According to DFT (r2SCAN), Cu replacing Ru (Cu(Ru)) in V5RuGe2 (space group P-4m2) (1-in-4 replacement) has a substitution energy of 2.05 eV.
At the DFT (r2SCAN) level, Zn replacing Ga (Zn(Ga)) (site 1 of 2) in In3Ga2Al3As8 (space group Cm) (1-in-6 replacement) shows a substitution energy of 0.81 eV.
According to LAK, Y substituting for W in hexagonal WSi2 (space group P6222) (1 in 9) (remark: doubtful: it includes the strain energy of another functional's geometry) has a substitution energy of 1.73 eV.
According to PET-OMat-S+D3(BJ) (machine-learned potential), Ag replacing Sr (Ag(Sr)) (4-fold site) in SrHfO3 (space group Cmcm) (1-in-8 replacement) has a substitution energy of 6.66 eV.
At the hybrid DFT (HSE06) level, Mo replacing Ta (Mo(Ta)) in TaFeAs (space group Pnma) (1-in-8 replacement) shows a substitution energy of 1.05 eV.
According to DFT (r2SCAN), Li substituting for In in Pd3In (space group Pm-3m) (1 in 8) has a substitution energy of 1.03 eV.
According to DFT (r2SCAN), Au replacing Co (Au(Co)) in TiCoNiAl (space group F-43m) (1-in-8 replacement) has a substitution energy of 0.42 eV.
According to MS1, Au replacing Ag (Au(Ag)) (site 2 of 2) in NaScAg2Cl6 (space group R3) (1-in-8 replacement) (remark: doubtful: it includes the strain energy of another functional's geometry) has a substitution energy of 1.33 eV.
According to SevenNet-l3i5 (machine-learned potential), Ge substituting for Ti in 1T-TiSe2 (space group P-3m1) (1 in 9) (remark: doubtful: it includes the strain energy of another functional's geometry) has a substitution energy of 2.89 eV.
According to DFT-PBEsol, N replacing O (N(O)) (next to 2 Li and 1 Ta) in LiTaO3 (space group Cmcm) (1-in-18 replacement) has a substitution energy of 5.33 eV.
At the DFT-PBEsol level, Ga replacing Al (Ga(Al)) (next to 8 Al, 1 Cu, 2 Ti and 1 W) in Ti2WCuAl8 (space group Amm2) (1-in-24 replacement) shows a substitution energy of 0.02 eV.
According to mBEEF, As replacing Sn (As(Sn)) in Nb6IrSn (space group Pm-3) (1-in-4 replacement) (remark: doubtful: it includes the strain energy of another functional's geometry) has a substitution energy of -0.62 eV.
According to DFT-PBEsol, Ga replacing Sn (Ga(Sn)) (next to 2 Ag and 5 Au) in Au7AgIn6Sn2 (space group Pmm2) (1-in-4 replacement) has a substitution energy of 0.01 eV.
According to r²SCAN+D3(BJ)-ATM, As replacing Pd (As(Pd)) in TaPd2 (space group Immm) (1-in-18 replacement) has a substitution energy of 0.55 eV.
At the DFT (LDA) level, H replacing O (H(O)) (site 2 of 3) in Ag6Mo2O7F3Cl (space group P3m1) (1-in-14 replacement) (remark: doubtful: it includes the strain energy of another functional's geometry) shows a substitution energy of 3.20 eV.
At the PET-MAD-S 1.6 (machine-learned potential) level, Zr substituting for Ti (next to 4 Co, 4 Mo and 6 Ti) in Ti4MoCo3 (space group P4/mmm) (1 in 16) shows a substitution energy of 0.63 eV.
According to DFT (r2SCAN), Cl replacing Se (Cl(Se)) in Hf2TaS4Se2 (space group P-1) (1-in-8 replacement) (remark: doubtful: it includes the strain energy of another functional's geometry) has a substitution energy of -0.86 eV.
According to DFT-PBEsol, Pb substituting for Mo in Ti3Mo3Al2 (space group R32) (1 in 12) has a substitution energy of 0.83 eV.
According to SOGGA11, K replacing Ta (K(Ta)) in Ta2Si (space group I4/mcm) (1-in-16 replacement) has a substitution energy of 6.23 eV.
According to r²SCAN+rVV10, Se replacing S (Se(S)) (site 1 of 6) in Sb2S3 (space group P-1) (1-in-24 replacement) has a substitution energy of 0.24 eV.
At the optB88-vdW level, Ag substituting for Cu (site 2 of 5) in SrZrCu10 (space group Pmmm) (1 in 20) (remark: doubtful: it includes the strain energy of another functional's geometry) shows a substitution energy of -0.05 eV.
According to DFT-PBEsol, B replacing Si (B(Si)) (4-fold site) in Ge2SiN4 (space group R3m) (1-in-4 replacement) has a substitution energy of 3.68 eV.
According to DFT (r2SCAN), Mo substituting for Nb (next to 2 As and 4 P) in TaNb3As2P2 (space group P1) (1 in 9) has a substitution energy of 1.02 eV.
According to DFT (r2SCAN), Cd replacing Al (Cd(Al)) (site 2 of 2) in In3Al2As2Sb3 (space group Cm) (1-in-6 replacement) has a substitution energy of 0.18 eV.